Computed values

r2SCAN+rVV10 gives Cs3Sr2CaBr9 (P-3m1) an enthalpy of formation of -2.26 eV per atom.
r²SCAN gives Sr2PtInO6 (Fm-3m) a calculated electronic band gap of 0.00 eV.
r²SCAN predicts that Y6CO2N2 (C2/m) has a calculated electronic band gap of 0.00 eV.
r2SCAN+U+rVV10 gives Fr3TiCl6 (C2/c) an enthalpy of formation of -2.13 eV per atom.
r²SCAN gives ordered In0.125Al0.875N (Cm) a principal EFG component Vzz at the In site of 2.61 ×10²¹ V/m², a ηQ(In) of 0.34, a magnitude of CQ(In) of 48.7 MHz and a highest nuclear quadrupole resonance frequency of indium of 8.04 MHz.
r2SCAN+rVV10 predicts that EuYb2SbBr3 (P4/mmm) has an average QTAIM charge of Eu of 1.40 e, an average QTAIM charge of Yb of 1.46 e, an average QTAIM charge of Sb of -1.85 e and an average QTAIM charge of Br of -0.83 e.
r2SCAN+rVV10 gives CaNTe (P2_1/c) an enthalpy of formation of -1.20 eV per atom.
r²SCAN gives Ag6TeF12 (R-3) a logarithmic volume derivative of the magnetic moment of 0.05 and a modulus of hydrostatic compression of 58.2 GPa.
r²SCAN predicts that Sc2NiGe (P2_1/m) has a lightness (L*) of 77, a color coordinate a* of -1, a CIELAB b* of 4 and a CIELAB chroma of 5.
r²SCAN predicts that Ca3Ga2P4 (Pnnm) has an elastic stiffness constant C44 of 56.6 GPa, an elastic stiffness constant C55 of 45.0 GPa and an elastic stiffness constant C66 of 33.4 GPa.
r²SCAN predicts that Pt3Si (P4/mbm) has an electronic DOS at the Fermi energy of 0.17 per eV per atom.
HSE gives C26H6F4N4S4 (P-1) a calculated Eg (direct) of 0.72 eV and a bandgap calculated with spin–orbit coupling (SOC) of 0.70 eV.